Q: What does ωB97M-V//ωB97X-D3(BJ) give for gaseous HfF2(NH2) (name: amidodifluorohafnium)?
A: The Hf 6s character of the added electron's orbital in the geometry-optimised anion is 52 %, the Hf 5d character of the added electron's orbital in the geometry-optimised anion is 39 %, the proportion of the added electron's orbital lying outside the occupied shells of the free atoms at the optimized anion geometry is 6 % and the r_rms of the extra electron's orbital in the relaxed anion is 2.2 angstrom.